Simulation summary

Formula	Symmetry	Method	Result
Y₂Ir₃PdGa₄	P4̄m2, tetragonal	DFT (r2SCAN)	average Y Bader charge 1.86 e; average Ir Bader charge -1.53 e; average Pd Bader charge -0.66 e; average Ga Bader charge 0.38 e
YAu₈Al₂	C2/m, monoclinic	DFT (r2SCAN)	density of states at the Fermi level 0.27 per eV per atom